{"formula": "CoF6LiY", "sg": "P4_2nm", "xc": "r2SCAN+U", "Y 4d PDOS per atom integrated over occupied states": 0.9, "VBM-referenced center of mass of the occupied Y 4d partial DOS [eV]": -4.31, "Co 3d PDOS per atom integrated over occupied states": 7.1, "VBM-referenced center of mass of the occupied Co 3d partial DOS [eV]": -2.05, "F 2p PDOS per atom integrated over occupied states": 5.7, "VBM-referenced center of mass of the occupied F 2p partial DOS [eV]": -3.66}
{"formula": "La8NiRh5", "sg": "I-4", "xc": "DFT-r2SCAN", "Rh 4d PDOS per atom integrated over occupied states": 8.4, "occupied Rh 4d band center relative to the Fermi level [eV]": -2.34}